| Formula | Method | r(W-P), leaving ligand, reactant geometry [Å] | Total Mayer-Wiberg bond order to the leaving ligand | k_rel (relaxed force constant) of the bond undergoing dissociation [N/m] | sum of Bader atomic charges over the leaving ligand in the reactant [e] | De to unrelaxed fragments [kJ/mol] |
|---|---|---|---|---|---|---|
| gas-phase reaction WOF4(PH3) → WOF4 + PH3 | PBE0-D3(BJ) | 2.951 | 0.22 | 36 | 0.12 | 64 |
| the gas-phase reaction WF6(PMe3) → WF6 + PMe3 | PBE0-D3(BJ) | 2.615 | 0.58 | 124 | 0.43 | 207 |